{"formula": "B on Si's site with added H near the interface of SiO2 on Si(001) (model 3)", "case": "3.5 Å into the Si from interface 1", "xc": "HSE06", "remark": "one site in one model; shallow levels aren't counted", "stable charge state q for E_F = E_V (Si) [e]": 0.00, "thermodynamically stable charge state for E_F at the Si CBM [e]": -1}
{"formula": "an O vacancy near the interface of HfO2 on Si(001)", "case": "6.5 Å into the amorphous HfO2 from interface 1, the upper (001) face of Si against HfO2", "xc": "TASK", "remark": "one site in one model; shallow levels aren't counted; a lower structure may be missing", "stable charge state q for E_F = E_V (Si) [e]": 2, "thermodynamically stable charge state for E_F at the Si CBM [e]": 1}